Simulation summary

Compound	Symmetry	Method	Net moment [μB per atom]
CsMgPO₄·6H₂O	F-43m, #216	DFT-r2SCAN	0.00
SrGaO(BO₃)	Pccn, #56	DFT-r2SCAN	0.00
SrLaBrF₄	R3m, #160	r2SCAN+D3	0.00
YTeBr	Cmcm, #63	r2SCAN+D4	0.00